First-principles data

Compound  System  Functional  Remark  Arrhenius activation energy of molecular desorption (250 °C) [eV]  Log10 of the rate constant of molecular desorption in s⁻¹ (150 °C)  Log10 of the rate constant of molecular desorption in s⁻¹ (250 °C)  Log10 of the rate constant of molecular desorption in s⁻¹ (350 °C)
non-crystalline SiO2 with 4.1 surface OH groups per square nanometer  (cyclopentadienyl)tris(dimethylamido)hafnium adsorbed on a full inhibitor layer of benzotriazole (bound by benzotriazole + OH* → C6H4N3* + H2O; 2.1 per nm²), less one molecule per cell,, 1.45 nm² cell  transition-state theory on optB88-vdW//r2SCAN+rVV10  not checked against measurements; one patch of a glass that a learned potential made; the reference layer relaxed to a lower form; the slab has a lower form; with estimated vibrations  1.14  5.5  8.1  9.9